First-principles data

Q: What does PET-OMat-S (machine-learned potential) give for the Ag-Sn compound AgSn₂ (space group Fm3̄m)?
A: The V/N is 26.1 Å3/atom.

Task: estimate the MACE-MPA-0+D3(BJ) (machine-learned potential) result for selenium-site sulfur (site 2 of 2) in AlSe (aluminium monoselenide) (space group P6̄m2) (sublattice concentration 1/16).
Answer: substitution energy E_sub -0.39 eV

Task: estimate the AM05 result for platinum-site palladium in titanium platinum nickel silicide Ti₂PtNiSi₂ (space group Pmn2₁) (sublattice concentration 1/4) (remark: doubtful: it includes the strain energy of another functional's geometry).
Answer: substitution energy E_sub 0.54 eV

Q: What does mBJ give for gallium-site zinc in ordered Ga₀.₅Al₁.₅O₃ (space group R3) (sublattice concentration 1/4)?
A: The total spin moment ms of the cell is 1 μB and the maximum atom-resolved spin moment is 0.131 μB.

Task: estimate the MS2 result for a (100)-oriented film of ordered Hf₀.₅Ti₀.₅Si (approximately 7 Å thick, indexed in the ordered unit cell, with W on the outermost Ti sites).
Answer: electron work function 4.13 eV

Q: What does revPBE give for the (112̄0) CdHgSSe surface (space group P3m1) (film thickness 6.3 Å)?
A: The conduction band minimum below the vacuum level is 3.93 eV.

Q: What does GGA-PBE give for the tantalum niobium oxide TaNbO₅ (space group Pmc2₁)?
A: The Hill shear modulus is 21.65 GPa, the Young's modulus E in the Hill approximation is 48.27 GPa and the formation energy referenced to the Pbam phases of Ta₂O₅ and Nb₂O₅ is 1.478 meV per atom.

Q: What does PBE+D3(BJ) give for a two-dimensional crystal of InS (indium(II) sulfide) (space group P6₃/mmc) (layer count 2)?
A: The cleavage energy Ecl is 0.30 J/m2.

Q: What does HSE give for a two-dimensional crystal of CdCl2-type cobaltous chloride (space group R3̄m) (layer count 3)?
A: The maximum atom-resolved spin moment is 2.639 μB.

Q: What does r²SCAN give for the lanthanum gallium arsenide La₆GaAs (space group P4/mmm)?
A: The density of states within about 0.4 eV of the Fermi energy is 1.122 states/eV per atom.

Task: estimate the MACE-MPA-0+D3(BJ) (machine-learned potential) result for neutral antisite indium on the phosphorus sublattice (next to 2 Ga and 2 In) in In₃GaP₂As₂ (space group Pmm2) (supercell size: 32 atoms, reference: pure elements).
Answer: defect formation energy 1.62 eV

Q: What does GGA-PBE give for the (100) surface of Co-Fe compound CoFe (space group Cmmm) (film thickness 4.2 Å)?
A: The density of states within about 0.2 eV of the Fermi energy is 1.313 states/eV per atom, the spin polarisation of the electronic states near the Fermi level is -78.77 % and the maximum atom-resolved spin moment is 3.031 μB.

Q: What does PBEsol+D3(BJ) give for a (110)-oriented film of SiO₂ (silicon(IV) oxide) (thickness ≈ 12 Å, Se substituted for the outermost O)?
A: The conduction band minimum below the vacuum level is 4.06 eV.

Task: estimate the GGA-PBE result for carbon-site boron (site 5 of 5) in Ta₂Si₃C₅ (space group P3m1) (5% B substitution).
Answer: density of states within about 0.4 eV of the Fermi energy 0.203 states/eV per atom

Q: What does GGA-PBEsol give for the platinum palladium telluride PtPdTe₄ (space group P2₁/c) (remark: doubtful)?
A: The Hill shear modulus is 29.01 GPa, the Young's modulus E in the Hill approximation is 79.24 GPa, the Poisson's ratio (Hill) is 0.366, the polycrystalline longitudinal elastic wave velocity vl is 3.810 km/s, the shear sound speed (polycrystalline) is 1.752 km/s and the Debye temperature from elastic constants is 204.4 K.

Q: What does DFT-LDA give for BaCaMoWO8 (space group I-4) (remark: doubtful: it includes the strain energy of another functional's geometry)?
A: The formation energy referenced to the I4̄ phases of BaCaW₂O₈ and BaCaMo₂O₈ is -1.543 meV per atom.

Q: What does PBE+D3(BJ) give for NbW₃S₅Te₃ (space group Cm)?
A: The V/N is 20.3 Å3/atom.

Task: estimate the PW91 result for a (001) film of LaSe (about 9 Å thick, with Lu for the outermost La).
Answer: calculated energy gap 0.00 eV

Q: What does PET-MAD-S 1.6+D3(BJ) (machine-learned potential) give for La6Ag2SiGeS14 (space group P3)?
A: The Hill shear modulus is 31.09 GPa, the Young's modulus E in the Hill approximation is 80.50 GPa, the frequency of the highest optical mode at Γ in the computed cell is 537.7 1/cm, the formation energy referenced to the P63 phases of La₃AgSiS₇ and La₃AgGeS₇ is -0.020 meV per atom, the Poisson's ratio (Hill) is 0.295 and the polycrystalline longitudinal elastic wave velocity vl is 4.673 km/s.

Task: estimate the GGA-PBE result for Nb4V2C3N3 (space group C2/m).
Answer: density of states within about 0.4 eV of the Fermi energy 0.520 states/eV per atom

Q: What does PET-MAD-S 1.6 (machine-learned potential) give for Pb substituting for Al in Hf2CuAl3 (space group R-3m) (1 in 12)?
A: The substitution energy E_sub is 1.82 eV.

Q: What does GGA-PBE give for a two-dimensional crystal of ordered ZrSe₀.₅S₁.₅?
A: The conduction band minimum below the vacuum level is 5.34 eV.

Q: What does DFT-LDA give for the (010) W₂MoGeSi₅ surface (space group Fmm2) (film thickness 13.6 Å)?
A: The mean NN distance is 2.533 Å, the geometric slab thickness excluding atomic radii is 11.49 Å and the shortest interatomic distance is 2.493 Å.

Task: estimate the GGA-PBE result for the (110) surface of Ni-Cu-Al compound NiCuAl₂ (space group P4/mmm) (film thickness 6.2 Å).
Answer: surface energy 1.27 J/m2